{"formula": "cubic La2O3", "case": "N_{O} defect", "xc": "r²SCAN", "remark": "this charge state isn't settled", "nitrogen Bader net charge at a total defect charge of +5 [e]": 0.42, "nitrogen Bader net charge at a total defect charge of +4 [e]": 0.08, "nitrogen Bader net charge at a total defect charge of +2 [e]": -0.60, "nitrogen Bader net charge at a total defect charge of 0 [e]": -1.34, "nitrogen Bader net charge at a total defect charge of -1 [e]": -1.76}
{"formula": "single substitutional H impurity in the surface plane of Pd(100)", "case": "including vacancy formation, with H sitting at the side of the vacancy", "xc": "RPBE on rescaled rev-vdW-DF2 geometries", "remark": "the same calculation in rev-vdW-DF2 missed its lab check on pure metals", "E_subst(H_Pd) relative to ½ H2(g) and Pd(s) [eV]": 0.19, "E_seg (vs. equivalent site 3.9 Å deep, negative when this site is preferred) [eV]": -0.68}
{"formula": "gaseous Mn(iPr-amd)", "case": "name: (N,N'-diisopropylacetamidinato)manganese", "xc": "binary-encounter-Bethe (BEB) theory on G0W0 levels//ωB97X-D3(BJ)", "remark": "not checked against measurements", "electron-impact ionization rate constant (Maxwellian EEDF, T_e = 2 eV) [m³/s]": 1.9e-15, "electron-impact ionization rate constant (Maxwellian EEDF, T_e = 3 eV) [m³/s]": 9.8e-15, "electron-impact ionization rate constant (Maxwellian EEDF, T_e = 5 eV) [m³/s]": 4.9e-14, "electron-impact ionization rate constant (Maxwellian EEDF, T_e = 10 eV) [m³/s]": 2.3e-13}
{"formula": "wurtzite AlN", "sg": "P63mc", "case": "B on Al's site next to Ca on Al's site, charge 0, spin 1/2, about Cs symmetry, nucleus: Ca with 4 N at 2.19 to 2.26 Å, part of the defect, 3.0 Å from the atom with the most spin", "xc": "PBEsol on HSE06 geometries", "⁴³Ca quadrupolar coupling constant C_Q [MHz]": -1.76, "Voronoi spin population of the atom [electrons]": 0.001}
{"formula": "p(2×2)-O on Ru(0001) at a quarter monolayer in hcp hollows", "case": "band of the rock of CH3 bonded to C (mixed with the wag of CH2 bonded to C and Zn; the 2nd highest in wavenumber of 4 such; 2 modes per cell) at the reacting site after the step ZnEt2 → ZnEt* + Et*, 1.0 nm² supercell", "xc": "rev-vdW-DF2", "remark": "such values missed their lab check in r2SCAN+rVV10; the product may have lower forms", "intensity-weighted ⟨ν̃_harm⟩ [cm⁻¹]": 1126}
{"formula": "initially unpassivated iridium (100) surface with bromine adsorbed to an areal density of 6.8 atoms/nm²", "case": "reaction Br(g) → Br(surface), surface unit cell of 1.18 nm²", "xc": "RPBE//r2SCAN+rVV10", "remark": "r2SCAN+rVV10 missed its lab check", "mean ΔE_rxn from zero up to this coverage [eV]": -2.50}
{"formula": "chlorine-on-oxygen substitutional defect in InGaZnO4 (amorphous, low density, 5.53 g/cm³)", "case": "O site, defect-free cell: d(O–Zn) = 2.07, 2.17 Å, d(O–In) = 2.09, 2.15 Å", "xc": "HISS", "remark": "a learned potential made the glass; not checked against measurements; one site in one model; one of its charges may have a lower form; includes a lasting rearrangement of the glass", "trap depth E_c − E_t (+/-) [eV]": -0.25}
{"formula": "short-circuited metal-ferroelectric-metal capacitor with (001)-oriented Pca21 Hf0.5Zr0.5O2 and RuAl(110) electrodes", "case": "8 cation planes thick, ordered alloy, CsCl-type RuAl strained to fit the film, abrupt single-domain model, polarization counted from cubic fluorite, with 1/2 F added for each outermost cation at its top interface", "xc": "r2SCAN+rVV10", "remark": "not checked against measurements; such voltages were far off in lab checks, mostly with the wrong sign", "built-in bias from the top-minus-bottom electron barrier difference at zero electric displacement [V]": 0.14}
{"formula": "interstitial O near the interface of amorphous HfO2 on amorphous In2O3", "case": "1.1 Å into the amorphous In2O3 from interface 2, bonded to 2 In + 1 O at charge +2, bonded to 1 Hf + 3 In at charge -2, Fermi level at the VBM of amorphous In2O3, against O2 molecules", "xc": "r²SCAN", "remark": "one site in one model; its depth differs with its charge; not checked against measurements", "formation energy (q = +1) [eV]": 0.61}
{"formula": "rearranged form of fluorinated rutile TiO2(110), with terminal F and bridging F, after replacing 5.2 O per nm² by 2 F each", "case": "reaction O(surface) + 2 HF(g) → 2 F(surface) + H2O(g), 1.15 nm² cell", "xc": "HSE06//r2SCAN+rVV10", "remark": "not checked against measurements; a rebuilt layer, which a real surface needn't reach; sensitive to the slab's thickness", "mean reaction energy between 3.5 nm⁻² and this coverage [eV]": -0.79}
{"formula": "near-interface oxygen vacancy in the Al2O3/In-terminated InP(001) stack", "case": "3.5 Å into the amorphous Al2O3 from interface 1, the upper cation-terminated (001) face of InP against Al2O3, at a site bonded to 3 Al, Fermi level at the VBM of InP, against O2 molecules", "xc": "r²SCAN", "remark": "one site in one model; not checked against measurements", "formation energy (q = +1) [eV]": 6.39, "formation energy (q = 0) [eV]": 6.98}
{"formula": "monoclinic Ga2O3", "case": "(N_{O}–H_{i}) defect complex, O site surrounded by 3 Ga atoms averaging 1.91 Å away, m_tot(q = +3) = 1 μB, m_tot(q = +2) = 0 μB, q = +2 not in its ground-state configuration", "xc": "HSE", "remark": "the pair isn't bound at some charges", "mass-weighted structural difference ΔQ = (Σ m_i ΔR_i²)^½ between charge states +3 and +2 [amu^½ Å]": 4.15, "maximum ionic displacement between the +3 and +2 charge states [Å]": 0.41}
{"formula": "amorphous mixed oxide of indium, gallium and zinc in the atomic proportions 3:2:1", "case": "O atom (neighbours Ga at 1.79 Å (which has 4 O), Zn at 2.01 Å (5 O), In at 2.06 Å (5 O)), pristine, quenched model 6, 1 eV broadening, energies calibrated against the measured ZnO peak", "xc": "LAK with a full core hole on r2SCAN geometries", "remark": "such values missed their lab check; a learned potential made the glass", "photon energy at which the O K-edge absorption cross section first reaches 0.25 Mb [eV]": 531.90, "normalized first moment of the O K-edge XAS spectrum over 528–548 eV [eV]": 538.57, "X-ray absorption peak energy E_p (O K edge, 1st of 4 peaks) [eV]": 533.9, "O K-edge NEXAFS peak energy (2nd peak out of 4) [eV]": 537.1, "oxygen K-edge NEXAFS peak position (3rd peak out of 4) [eV]": 540.2, "O K-edge XANES peak energy (peak 4 of 4) [eV]": 546.1}
{"formula": "wurtzite GaN", "case": "(Mn_{Ga}–F_{i}) defect complex, charge 0, spin 3/2, about Cs symmetry, nucleus: F with 1 Mn at 1.82 Å and 2 Ga at 2.04 Å, part of the defect, 1.82 Å from the atom with the most spin", "xc": "PBEsol on HSE06 geometries", "remark": "in a test radical the isotropic part was over 25% off the all-electron value", "isotropic part of the fluorine-19 hyperfine coupling [MHz]": 13.4, "anisotropic ¹⁹F hyperfine constant b (A∥ = a + 2b) [MHz]": -8.60}
{"formula": "cubic Y2O3", "case": "(Ca_{Y}–Si_{Y}) defect complex, energetically preferred configuration in each charge state", "xc": "HSE", "remark": "not checked against measurements", "ΔV_rel (q = +1, E_F = E_V) [Å^3]": -8.0, "relaxation volume for q = +1, E_F at the CBM [Å^3]": -3.4}
{"formula": "the aqueous cleavage of the Si-N bond of SiF3-NHCH3 (a cluster model of SiCN) by F⁻", "case": "3 further explicit waters, etchant at 1 mol/L, an alternative to the lowest path found, associative path", "xc": "DLPNO-CCSD(T)/CBS//B3LYP-D4 plus ωB97M-V/SMD solvation", "remark": "this method missed its lab check; ωB97M-V's Si-N barriers are far below those from measured etch rates", "effective activation Gibbs energy at 25 °C (maximum rise above the lowest preceding minimum, reactants included) [kJ/mol]": 41.6}
{"formula": "zinc-blende GaP", "sg": "#216", "case": "Pd_{i} defect", "xc": "DD-RSH-CAM", "remark": "a lower state may be missing; a further charge may be stable; a charge may not be stable; this method missed its lab check", "only stable charge state [e]": 0.00}
{"formula": "Sn(NMe2)4 adsorbed on clean Ti(0001)", "case": "coverage 0.84 per nm², reacted: split into SnC2H6N (on Ti), C2H5N (on Ti), 3 × H (on Ti), C2H6N (on Ti) and C2H4N (on Ti), 3 Sn-N and 3 C-H bonds opened", "xc": "rev-vdW-DF2", "remark": "the program warned about an electronic state; may include a change of the slab's magnetic state", "shortest Sn-Ti bond length between adsorbate and surface [Å]": 2.52}
{"formula": "SiC", "sg": "P63mc", "case": "interstitial H at the double Shockley stacking fault (6,2) on (0001), 4H polytype, Zhdanov numbers counted towards the Si face, charge +1", "xc": "HSE06 on r2SCAN geometries (VASP)", "remark": "not checked against measurements; a relaxation didn't converge; the roomier sites of the hexagonal layers at the fault's edges weren't tried; uncertain by about 0.01 eV from the potential step across the fault", "guest–fault segregation energy from the favourable side of the polar fault, lowest site near its centre, negative if bound [eV]": 0.001}
{"formula": "amorphous In-Ga-Zn oxide (In:Ga:Zn = 4:1:1)", "case": "In atom (bonded to 5 O; to 4 O without the defect; 2.72 Å from the defect) at interstitial H (charge -1; as a hydroxyl; nearest metals In at 2.6 Å, In at 2.7 Å, In at 2.7 Å, In at 2.7 Å and In at 2.7 Å)", "xc": "r²SCAN", "remark": "not checked against measurements; a learned potential made the glass; the structure isn't a minimum in HSE06; it may ionize in a larger cell; metals trap two of the electrons, and in HSE06 such forms are almost never as stable as charge +1; without the cell's charged background, about 0.2 eV higher per unit of positive charge; with the core hole its sign may differ", "In 1s binding energy shift in the initial-state approximation, relative to the In mean in the pristine film [eV]": 0.14, "defect-induced initial-state shift in the In 1s binding energy of the same atom [eV]": -0.06}
{"formula": "GaAs", "sg": "#216", "case": "ordered alloy with Ge on 1 of 8 Ga sites, F-43m Ga7GeAs8 cell, zero net charge, (111)[11-2] shear deformation with all other strains free to relax", "xc": "r²SCAN", "interatomic distance of the most elongated Ga-As neighbor pair at 0% applied shear strain [Å]": 2.462, "interatomic distance of the most elongated Ga-As neighbor pair at 1.4% applied shear strain [Å]": 2.464, "interatomic distance of the most elongated Ga-As neighbor pair at 3.5% applied shear strain [Å]": 2.469, "interatomic distance of the most elongated Ga-As neighbor pair at 7% applied shear strain [Å]": 2.478, "interatomic distance of the most elongated Ga-As neighbor pair at 10.5% applied shear strain [Å]": 2.487, "interatomic distance of the most elongated Ga-As neighbor pair at 14% applied shear strain [Å]": 2.496}
{"formula": "Sb at the Σ11 (332)[1-10] STGB in bcc Mo", "case": "segregation site: most open Mo, boundary area per solute atom = 0.93 nm²", "xc": "r²SCAN", "remark": "this method missed its lab check", "segregation energy ΔE_seg from a bulk Mo substitutional site (negative if bound) [eV]": -0.81}
{"formula": "amorphous HfO2 with 6.7 F per nm²", "case": "N atom (bonded to 2 H and N, and to Hf of the surface; one of 2 alike) of intact adsorbed N2H4, coverage 0.84 per nm²", "xc": "r2SCAN+rVV10", "remark": "one small patch, and a learned potential made the glass; the surface is metastable, as it has a lower form; a bond of the surface opens", "length of the N–H bond [Å]": 1.02, "r(N-N) [Å]": 1.46, "r(N_ads–Hf_surf) [Å]": 2.46, "height relative to the topmost heavy atom of the surface before adsorption [Å]": -0.7}
{"formula": "β-Si3N4", "case": "Ag_{Si} defect, net charge 0, electron spin 3/2, roughly Cs local symmetry", "xc": "r2SCAN on HSE06 geometries", "total spin population on the Ag atoms [electrons]": 0.70, "total spin population on the N atoms [electrons]": 2.23, "total spin population on the Si atoms [electrons]": 0.07}
{"formula": "gaseous ScCl2(NEt2)⁺", "case": "doublet, cation of: dichloro(diethylamido)scandium", "xc": "ωB97X-D3(BJ)", "ZPE correction [eV]": 3.811}
{"formula": "bare Ge(100) p(2×2) surface with tilted dimers", "case": "adsorbed product of the step H2S → SH* + H* (H2S dissociates at a bond to H), adsorption density 0.78 nm⁻²", "xc": "r2SCAN on r2SCAN+rVV10 geometries", "remark": "the product may have lower forms", "adsorbate-induced vacuum level shift relative to the adsorbate-free surface [eV]": 0.10}
{"formula": "free-standing (001) slab of tetragonal (P42/nmc) ZrO2 with 6 cation layers", "case": "NH3 adsorbed on both surfaces at 1 per 26 Å² each, indexed to lattice parameters 3.6, 3.6 and 5.2 Å", "xc": "one-shot HSE06 on r2SCAN+rVV10 orbitals and geometries", "remark": "not checked against measurements; the film left that phase as it relaxed, and what it became depends on the search; sensitive to the arrangement of H; the k-mesh can miss a band edge", "IP (average of both sides) [eV]": 6.13, "average electron affinity (EA) of the top and bottom surfaces [eV]": 0.51, "calculated energy gap (counting any surface states) [eV]": 5.6}
{"formula": "product complex of the gas-phase ligand exchange Cu(dmap)2 + AlH(CH3)2 → CuH(dmap) + Al(dmap)(CH3)2", "case": "doublet; dmap: 1-dimethylamino-2-propoxide", "xc": "ωB97X-D3(BJ)", "Al-O internuclear distance for the bond formed in going from reactants to products [Å]": 1.85, "MBO of the Al–O bond that forms in the reaction": 0.85}
{"formula": "amorphous In-Ga-Zn oxide (In:Ga:Zn = 2:1:3)", "case": "Zn atom (bonded to 4 O at 1.93 to 2.01 Å), defect-free, quenched sample 3", "xc": "r2SCAN with semicore states", "remark": "such values missed their lab check; a learned potential made the glass", "electric quadrupole interaction constant C_Q(⁶⁷Zn) [MHz]": 25.4}
{"formula": "a 5-atom Pd cluster on TiN(111), with a full layer of O in the places of the next N", "case": "lowest form found, unreacted with the surface", "xc": "RPBE", "remark": "the same calculation in r2SCAN+rVV10 missed its lab check; this method wrongly makes the bulk metal magnetic; an idealized termination", "excess energy per atom relative to the bulk metal [eV]": 1.44}
{"formula": "Al(CH3)I* → Al(CH3)* + I* on Al/Cu-terminated θ-CuAl2(101)", "xc": "rev-vdW-DF2", "remark": "this method missed its lab check", "activation barrier relative to the adsorbed reactant [eV]": 0.21}
{"formula": "an O vacancy near the interface of HfO2 on GaAs(110)", "case": "0.8 Å into the amorphous HfO2 from interface 1, the upper (110) face of GaAs against HfO2, at a site bonded to 1 Ga + 2 Hf", "xc": "HSE", "remark": "one site in one model; this method missed its lab check", "Fermi contact coupling of 69Ga at the atom carrying the most spin, charge state +1 [MHz]": 317.7}